Computed values

Compound & Space group & System & Theory & Result \\
\hline
PdGeBi & C2/m & (100) surface, 4.4 Å film & hybrid DFT (HSE06) & density of states within about 0.2 eV of the Fermi level 0.394 states/eV per atom \\
trigonal GaAl$_2$N$_2$As & P3m1 & point defect $\mathrm{V_{N}}^{0}$ (site 1 of 4), supercell of 48 atoms & DFT (r2SCAN) & mean outward shift of the defect site's first shell of neighbours -0.193 Å; largest shift of a host atom 1.012 Å \\
monoclinic K$_6$Cd$_6$OCl$_{17}$ & C2 & - & DFT (r2SCAN) & largest spin moment on one atom 0.744 μB \\
monoclinic Pt$_5$Ni$_4$ & C2/m & - & DFT (r2SCAN) & volume 13 Å³/atom \\